Simulation summary

Compound & Case & Method & Remark & H–O separation at the saddle point for the bond that forms [angstrom] & O–Si separation at the saddle point for the bond that forms [angstrom] & dTS(O–H) of the bond cleaved in the reaction [angstrom] & dTS(O–Si) of the bond cleaved in the reaction [angstrom] & TS imaginary frequency (lower bound) [cm^-1] \\
\hline
amorphous SiO2 with 4.1 OH/nm² & reaction HCOOH → O2CH* + H* (by O-H scission, opening one of the surface's Si-O bonds), 1.45 nm² surface unit cell & r²SCAN+rVV10 & one patch of a glass that a learned potential made; the slab has a lower form & 1.05 & 1.77 & 1.43 & 2.14 & 118 \\